Calculated properties

Task: estimate the WC result for a L12 TiZn3(111) slab (t_film = 4.5 Å) (remark: doubtful: it includes the strain energy of another functional's geometry).
Answer: surface energy 1.42 J/m²